First-principles data

r2SCAN gives AgOTeY (P4/nmm, tetragonal) a modulus of elasticity in shear of 37 GPa and a Young modulus of 97 GPa. r2SCAN+rVV10 gives AsRhSe (P21, monoclinic) a mean atomic volume of 17.6 Å³/atom. r2SCAN predicts that a carbon interstitial defect in PdPt5 (C2/m, monoclinic) has a C–host binding energy for a single guest atom of -1.36 eV and a volume change on inserting one C atom of 11.3 Å^3. r2SCAN+rVV10 gives the (010) HgMg2Te3 surface (Cmc21, orthorhombic) an E_surf of 0.35 J m-2. HSE06 gives LiVMoS4 (Pmma) a heat of formation of -1.16 eV per atom. r2SCAN+rVV10 gives Pb3LaMo4O15N (P1) a magnetization M of 0.00 μB per atom. the study of adsorption in HSE06 (starting from r2SCAN+rVV10's structures) gives the (001) AsCuGeTe surface (P2/m, monoclinic) a COOH adsorption energy (HSE06) of -0.97 eV, a HCOO adsorption energy (HSE06) of -0.38 eV and an adsorption energy of COOH relative to that of HCOO at the HSE06 level of -0.59 eV. Measurements on Ca3O5Si (phase not stated) find a formation enthalpy of -2929.2 kJ/mol, or -3.3732 eV/atom (single crystal, 298 K). r2SCAN predicts that Ca3O5Si (P4/ncc, tetragonal) has a heat of formation of -3.29 eV per atom. HSE06 gives Cu9Ga2IrNi4 (Cmmm, orthorhombic) a computed bandgap energy of 0.00 eV. r2SCAN predicts that B6Hf2Lu (R-3m, rhombohedral) has a mean atomic volume of 10.2 Å³/atom. PET-OMat corrected by r2SCAN+U, by classical dynamics gives CuLu2O4 (I4/mmm, tetragonal) an O diffusion activation energy E_a (2% of O sites vacant, MD with a DFT-corrected MLIP) of 0.67 eV, a log10 O self-diffusivity (or upper limit) in MD simulations with a DFT-corrected force field at T = 1200 K and 2% O-site vacancy concentration of -6.81 cm²/s and a log₁₀ of the 1200 K O ionic conductivity σ (O vacancy fraction 2%, may be an upper limit) of -0.82 log₁₀ of S/cm. r2SCAN predicts that AgAu11Cu10Pd2 (P-4m2, tetragonal) has a mean atomic volume of 14.8 Å³/atom. r2SCAN gives K4W4O13 (Cmcm) a D_calc of 6.59 g/cm3, an energy relative to competing phases of 12 meV/atom, a cohesive energy of 5.79 eV per atom and a density of states at the Fermi energy of 0.16 per eV per atom. r2SCAN gives Tl2Sc5N4 (P-3m1) a D_calc of 7.12 g/cm3, an energy relative to competing phases of 60 meV/atom, a cohesive energy of 5.55 eV per atom and a density of states at the Fermi energy of 0.25 per eV per atom. r2SCAN predicts that Zr2GaAl3 (P63/mmc) has a heat of formation of -0.60 eV per atom. r2SCAN+rVV10 predicts that ordered AlSb0.5As0.5 (Pmn21, orthorhombic) has a modulus of elasticity in shear of 36 GPa and a Young modulus of 92 GPa.